Calculated properties

indium gallium zinc oxide (InGaZnO4) (P2/m), complex of a Zn-on-Ga antisite defect and a Zn-on-Ga antisite defect (Zn(Ga)–Zn(Ga)), Ga and Zn ordered in rows, charge -1, spin 1/2, about Cs symmetry by DD-PBE0 on HSE06 geometries => net spin on all the Ga atoms 0.00 electrons, net spin on all the In atoms 0.00 electrons, net spin on all the O atoms 0.99 electrons, net spin on all the Zn atoms 0.01 electrons